{"compound": "gas-phase abstraction by H from Zr(N(CH3)2)4, giving Zr(CH3NCH2)(N(CH3)2)3 + H2", "method": "ωB97X-D3(BJ)", "Hirshfeld charge of Zr in the first product [e]": 0.63, "d(H–H) of the new bond in the second product [Å]": 0.76, "Mayer bond order (MBO) of the H–H bond formed in the second product": 1.00}